hexagonal Mo₉Se₁₁ (P6₃/m), (202̄1) face
functional: r²SCAN
surface energy per unit area: 0.31 J m⁻²

rhombohedral HfH₂S (R3m)
functional: strained cells' stresses (r²SCAN+rVV10)
longitudinal elastic stiffness given to AMSET: 250 GPa

SrBiO3 (P21/c)
functional: AMSET without the carriers' screening of phonons (r²SCAN's bands fitted to HSE06's, with spin-orbit coupling)
relative contribution of polar optical phonons to electron scattering in the pure crystal at 600 K: 99 %
AMSET n-type PF_best/PF_worst at 600 K and the optimal doping for the best axis: 1.3
maximum n-type power factor along the best axis at 600 K (AMSET): 5.9 μW/(cm K²)
σ (AMSET, ne = 10¹⁹ cm⁻³, T = 600 K): 33 S/cm
electron drift mobility μ computed using AMSET at a carrier density of 10¹⁹ cm⁻³ and 600 K: 21 cm2/V·s

Sc7P3 (P63mc)
functional: r²SCAN
E_form: -1.06 eV per atom